Simulation summary

At the r2SCAN ΔSCF on r2SCAN+rVV10 geometries level, a Nb atom (in F3Nb; bonded to 3 F, and to 3 O of the surface) of the adsorbed product of the step O-H* + O-NbF4* → (O)2NbF3* + HF (earlier: NbF5 monomer binds at O-H and loses F as HF) on amorphous SiO2 bearing 4.1 OH groups per square nanometer (coverage 0.69 per nm²) (remark: not checked against measurements; one small patch, and a learned potential made the glass; the surface is metastable, as it has a lower form; the product may have lower forms; less sure, as electrons probably drifted into a level that the hole pulls down; less sure for a transition metal in a compound) shows a XPS chemical shift of Nb 3d5/2 vs. Nb bonded to 5 F in NbF5(g) of -2.31 eV and a Nb 3d5/2 core-level shift minus its initial-state part, relative to Nb bonded to 5 F in gas-phase NbF5 of -1.56 eV.